{"compound": "quaternary Heusler CoFeMnSi", "method": "RPA@PBEsol", "remark": "doubtful: it includes the strain energy of another functional's geometry", "energy of mixing from Mn2CoSi and Fe2CoSi in the F-43m structure [meV/atom]": -5.515}